CdS(110) (F-43m) covered by Nb(110) (Im-3m) | r2SCAN+rVV10 with HSE06 band edges (remark: this method failed a lab check: a barrier's change between two metals on one substrate) | n-type Schottky barrier height -0.16 eV | p-type Schottky barrier height 2.27 eV
Pm-3m FeCo(110) on I-42d ZnSnAs2(110) | r2SCAN+rVV10 (remark: this method failed a lab check: work of separation) | work of interfacial separation 2.47 J m⁻²